InGaZnO4 with an amorphous structure, Zn atom (bonded to 5 O; to 4 O without the defect; 2.71 Å from the defect) at interstitial H (charge +1; as a hydroxyl; nearest metals Zn at 2.2 Å, Zn at 2.4 Å, Zn at 2.7 Å, In at 2.7 Å and In at 2.9 Å); DFT-r2SCAN (remark: not checked against measurements; a learned potential made the glass; without the cell's charged background, about 0.2 eV higher per unit of positive charge; with the core hole its sign may differ); initial-state Zn 1s core-level shift (CLS) from the mean Zn binding energy in the defect-free film: -0.01 eV; initial-state Zn 1s core-level binding energy shift relative to the same atom in the defect-free structure: -0.05 eV